## hydroxylated (101) face of α-cristobalite SiO2 with 4.9 OH nm⁻² present as single silanols, band of the O-H stretch of weakly hydrogen-bonded OH bonded to Si (the higher in wavenumber of 2 such; one mode per cell) at the reacting site before the step O-HfI3* + H2S → O-HfI2(SH)* + HI (earlier: HfI4 binds at O-H and loses I as HI), 1.6 nm² cell
rev-vdW-DF2 results
remark: not checked against measurements
infrared intensity per cell for polarization perpendicular to the surface: 1.7 km/mol